Computed values

- KTaO3 (space group Pm-3m): DFT-HSE06 longitudinal sound velocity vl (polycrystalline) 7.523 km s⁻¹, vt (polycrystal) 4.429 km s⁻¹, Debye temperature (elastic) 626.6 K; vs expt.: Debye temperature = 594 K (cubic perovskite, from elastic constants)
- orthorhombic ZrPd2Cu (space group Pmmn), point defect Ti_Zr, 1 of 8 replaced: DFT-PBEsol ΔE_sub 0.5 eV
- tetragonal V4Ru4Ni5(100) surface (space group I4/m), 4.6 Å thick: DFT-r2SCAN average nearest-neighbor distance ⟨dNN⟩ 2.307 Å, slab thickness between the outermost nuclei 3.885 Å, minimum interatomic distance 2.253 Å
- tetragonal PtPd2Al(101) surface (space group I4/mcm), 6.7 Å thick: r²SCAN+SOC electronic density of states near the Fermi level (within about 0.2 eV) 0.622 states/eV per atom
- rhombohedral La8PtAs3Te4 (space group R-3m), point defect Se_Te (site 1 of 2), 1 of 8 replaced: r²SCAN+SOC electronic density of states near the Fermi level (within about 0.4 eV) 0.583 states/eV per atom
- La2Pd4P3 (space group C2), neutral Pd vacancy (4-fold site), 36-atom cell: DFT-HSE06 electronic density of states near the Fermi level (within about 0.4 eV) 0.208 states/eV per atom
- orthorhombic Cs4CuAg3O4 (space group Fmm2): DFT-PBEsol arithmetic mean of the Voigt and Reuss shear moduli 9.12 GPa, modulus of elasticity (Hill average) 24.38 GPa, highest zone-center phonon frequency of the computed cell 594.2 cm⁻¹, mixing enthalpy with respect to I4/mmm CsAgO and I4/mmm CsCuO 0.112 meV atom⁻¹, νH 0.337, longitudinal sound velocity vl (polycrystalline) 2.639 km s⁻¹
- tetragonal Cu3Ge (space group I4/mmm): DFT (LDA) (remark: doubtful: it includes the strain energy of another functional's geometry) ΔEf 0.0 eV per atom
- hexagonal LiAuC2 (space group P-6m2): PET-OMAD-S (machine-learned potential) bulk elastic modulus 56 GPa
- Ti2Ni12AlGa (space group I4/mmm): DFT-r2SCAN electronic density of states near the Fermi level (within about 0.4 eV) 0.740 states/eV per atom, mixing enthalpy with respect to P4/mmm TiNi6Ga and P4/mmm TiNi6Al 0.813 meV atom⁻¹
- tetragonal BaAg2Bi2(100) surface (space group P4/nmm), 9.9 Å thick: optB88-vdW electronic density of states near the Fermi level (within about 0.2 eV) 0.473 states/eV per atom
- cubic W3Ag (space group Pm-3m), vanadium at the W position, 1 of 24 replaced: optB88-vdW electronic density of states near the Fermi level (within about 0.4 eV) 0.638 states/eV per atom
- MgSb2P2O10 (space group P1), Ge substituting for P (site 1 of 2), 1 in 6: optB88-vdW (remark: doubtful: it includes the strain energy of another functional's geometry) ΔE_sub 3.0 eV
- tetragonal Cu2SiSe4(101) surface (space group I-42m), 18.9 Å thick: DFT-PBEsol surface energy γ 0.3 J m-2
- monoclinic CoNiInSb(100) surface (space group P21), 4.9 Å thick: r²SCAN+SOC theoretical band gap 0.0 eV
- TaWS3Se (space group Pm), Te substituting for S (site 6 of 6), 1 in 12: SOGGA (remark: doubtful: the cells may differ in a second way, such as a distortion that only some of them made, so their differences needn't come from the stated change) electronic density of states near the Fermi level (within about 0.4 eV) 0.453 states/eV per atom